Simulation summary

HSE predicts that interstitial C near the interface of SiO2 on the polar faces of 4H-SiC (model 3) (5.4 Å into the 4H-SiC from interface 2, the C face, (000-1), of 4H-SiC against SiO2, bonded to 1 C + 2 Si at charge +2, bonded to 4 Si at charge -2) (remark: one site in one model; this method missed its lab check) has a vertical transition level for charge +1 to 0 above the VBM of 4H-SiC of 2.07 eV, a Franck-Condon shift in the final state of the +1 → 0 charge transition of 0.54 eV, a vertical transition level for charge 0 to +1 above the VBM of 4H-SiC of 1.02 eV, a Franck-Condon shift in the final state of the 0 → +1 charge transition of 0.51 eV and a configuration-coordinate difference ΔQ between the +1 and 0 charge states of 1.3 amu^½ Å.